At the HSE06 level, PbSiC2 (space group Pna21) shows a computed E_g^dir of 2.40 eV.
According to r²SCAN+rVV10, a (0001) slab of DyRbS2 (space group R-3m) has an E_surf of 0.65 J m⁻².
According to r2SCAN, Al5Ni2Co3 (space group R-3m) has a largest atomic magnetic moment of 1.05 μ_B, a μ_0M_s of 0.28 T, a Fermi-level spin polarization magnitude of 40 % and a magnetic energy difference ΔE = E_other − E_FM (lowest-energy other order) of 31 meV per magnetic atom.
According to r2SCAN, KLiGe4Si2P6 (space group Pm) has a total magnetic moment per atom of 0.00 μ_B/atom.
According to r2SCAN, W2NbRbO9 (space group Cmm2) has an E_form of -2.52 eV per atom.
At the r2SCAN level, Ta4Zr3Ca2C8 (space group P-3m1) shows a total magnetic moment per atom of 0.00 μ_B/atom.
At the HSE06 level, Hf2Al2Ca3SiO12 (space group I41/acd) shows a computed band gap of 6.34 eV.
According to r²SCAN+rVV10, IrSr3O6 (space group R-3) has an E_form of -2.33 eV per atom.
At the r2SCAN level, Ga3Co2Mn (space group P-3m1) shows an elastic shear modulus of 51.1 GPa and a Young modulus of 138 GPa.
At the r2SCAN level, CsZr8Te9 (space group P-6m2) shows an E_form of -1.04 eV per atom.
At the r²SCAN+rVV10 level, Zr4CsN5 (space group P-6m2) shows a bulk modulus B_0 of 163 GPa.
According to PBEsol, Cu6Ga2Al (space group P-62m) has a total magnetic moment per atom of 0.00 μ_B/atom.